Formula, System, Method, Remark, ⁶⁷Zn quadrupolar coupling constant C_Q [MHz]
low-density non-crystalline InGaZnO4 (mass density 5.24 g/cm³), "Zn atom (bonded to 4 O; to 3 O without the defect; 2.74 Å from the defect) at interstitial H (charge +1; as a hydroxyl; nearest metals In at 2.6 Å, In at 2.7 Å, In at 2.7 Å, Zn at 2.7 Å and Zn at 3.6 Å)", LAK on r2SCAN geometries, such values missed their lab check; a learned potential made the glass, 42.5